DFT results

cubic potassium hexafluorogermanate(110) surface, 5.8 Å film by r2SCAN+D3(BJ) → computed energy gap 7.50 eV
cementite-type Cr$_3$C(001) surface, 11.2 Å film by GGA-PBEsol → surface energy 3.29 J m⁻²
Cu3Au5 (Amm2) by r2SCAN meta-GGA → mean atomic volume 15.5 Å³/atom
inverse spinel nickel ferrite (Imma) by r2SCAN+rVV10 → highest spin magnetic moment among all atomic sites 4.104 μ_B; vs measured: NiFe2O4 (inverse spinel, Fd-3m): ordered moment = 4.73 μB (for Fe, octahedral B site, neutron diffraction)
tetragonal Y$_2$CoNiB$_2$N$_2$ (P-4m2), neutral yttrium vacancy, 32-atom cell, from the pure elements by MACE-MPA-0 (machine-learned potential) → formation energy E$_f$ 4.33 eV
monoclinic PdNb$_2$Se$_6$ (C2/m), neutral selenium vacancy (site 3 of 3), 27-atom cell, from the pure elements by DFT-LDA (remark: doubtful: it includes the strain energy of another functional's geometry) → formation energy E$_f$ 1.85 eV
orthorhombic Mg$_2$Cd$_3$Te$_5$(100) surface (Imm2), 9.2 Å film by HSE06 hybrid DFT → surface energy 0.27 J m⁻²
In3GaAl2N6 (C2), (100) surface, 14.9 Å film by r2SCAN+D3(BJ) → E$_{vac}$ − E$_{VBM}$ 5.39 eV